We ran PBEsol+SOC on Ti₂Co₃NiAl₆ in I4mm, tetragonal (remark: doubtful: it includes the strain energy of another functional's geometry) and found that its formation energy referenced to the P4/mmm phases of TiNi₂Al₃ and TiCo₂Al₃ is 6.693 meV per atom.